Calculations on Ba2PtNpO6 (C2/m) with r²SCAN yield a conduction-band effective mass along b of 1.2 m₀ and an electron effective mass along c of 1.4 m₀.
Calculations on Br1 Cl3 H2 Y2 (No. 156) with r²SCAN+rVV10 yield an in-plane (ab) electron effective mass of 2.2 m₀ and an electron effective mass along c of 2.8 m₀.
Calculations on BaNd2MnS5 (I4/mcm) with r²SCAN yield an in-plane (ab) electron effective mass of 0.41 m₀ and an electron effective mass along c of 1.2 m₀.
Calculations on As1 Ba1 K1 O4 (No. 62) with r²SCAN yield an electron effective mass along c of 0.46 m₀, a conduction-band effective mass along b of 0.47 m₀ and an electron effective mass along the a axis of 0.47 m₀.
With r²SCAN, we obtain for C18 La11 Mn3 (No. 148) an in-plane (ab) electron effective mass of 1.4 m₀ and an electron effective mass along c of 1.5 m₀.
With r²SCAN, we obtain for Al2 Ga1 O6 Sc1 (No. 15) an electron effective mass along a direction 17° from [001] of 0.43 m₀, a conduction-band effective mass along b of 0.51 m₀ and an electron eff. mass (17° off the (100) normal) of 0.53 m₀.
Calculations on Cs3Ag2I2Br3 (I4/mmm) with r²SCAN+rVV10 yield an in-plane (ab) electron effective mass of 0.30 m₀ and an electron effective mass along c of 10 m₀.
Calculations on C2H10MgN8O4 (P21/c) with r²SCAN+rVV10 yield an electron effective mass along c of 2.7 m₀ and a conduction-band effective mass along b of 14 m₀.